Formula, Symmetry, System, Method, Remark, Total energy per atom referenced to zero strain [meV per atom]
Sc3AlN4, Pm, -1% biaxial strain in the (010) plane, HSE, doubtful: it includes the strain energy of another functional's geometry, -0.220